Simulation summary

Crystal  Space group  System  Functional  Remark  Result
tetragonal RuNiAl3  I4mm, No. 107  at 5 GPa  GGA-PBE  -  electronic density of states near the Fermi level (within about 0.2 eV) 0.316 states/eV per atom
rhombohedral WCu  R-3m, No. 166  -2.25% biaxial strain in the (0001) plane, other dimensions held  GGA-PBE  -  electronic density of states near the Fermi level (within about 0.2 eV) 0.563 states/eV per atom; ⟨v_F⟩ 6.313 10⁵ m/s
Sn5Ge  F222  -1% biaxial strain in the (001) plane  GGA-PBEsol  -  longest Ge–X distance (X = first-shell neighbor) 3.083 angstrom; relative change in the (001) interplanar spacing 0.798 %
In2AlGaSe2Te2  -  atomically thin sheet  GGA-PBE  doubtful  electron affinity χ 4.35 eV